Simulation summary

Q: What does SOGGA give for trigonal LaAgZnSb₂ (No. 156)?
A: The calculated band gap is 0.00 eV.

Task: estimate the SevenNet-l3i5 (machine-learned potential) result for cubic TiAuZnAl (No. 216).
Answer: volume 16.1 Å3/atom

Q: What does rVV10 give for HfSnPt2Se8 (P2/m) (+1.2% uniaxial strain along [100])?
A: The volume is 24.4 Å3/atom.

Q: What does SevenNet-0 (machine-learned potential) give for tetragonal AgMg₂GaO₄ (No. 121)?
A: The bulk modulus is 108 GPa.

Q: What does revTPSS give for tetragonal Zr₂NiAu (No. 99)?
A: The density of electronic states g(E) within roughly 0.2 eV on either side of the Fermi level is 0.679 states/eV per atom and the ⟨v_F⟩ is 3.712 10⁵ m/s.

Task: estimate the SevenNet-l3i5 (machine-learned potential) result for BAl3P3As (P3m1).
Answer: G_VRH 19.05 GPa, Young's modulus E in the Hill approximation 52.94 GPa, elastic stiffness c11 95.98 GPa, elastic stiffness c12 76.30 GPa, elastic stiffness c13 47.75 GPa and elastic stiffness c33 195.4 GPa

Task: estimate the r2SCAN+D3(BJ)-ATM result for rhombohedral Y₂ZnTiO₆ (No. 148).
Answer: volume 11.5 Å3/atom

Q: What does r2SCAN+D3(BJ) give for orthorhombic CuAsS₂ (No. 62)?
A: The electron band mass is 0.42 m0.